First-principles data

## NaPZn in P4/nmm, (100) facet, 8.0 Å thick film
DFT-PBEsol results
specific surface energy: 0.6 J/m2

## HgK2O2 in I4/mmm, (100) facet, 5.8 Å thick film
revPBE+D3(BJ) results
remark: doubtful: it includes the strain energy of another functional's geometry
specific surface energy: 0.7 J/m2

## Pb4SnS2Te3 in R-3m, (11-20) surface, 4.4 Å film
DFT-r2SCAN results
specific surface energy: 0.2 J/m2

## CrAlB3 in Cm, (010) surface, 5.9 Å film
DFT (LDA) results
remark: doubtful: it includes the strain energy of another functional's geometry
specific surface energy: 2.8 J/m2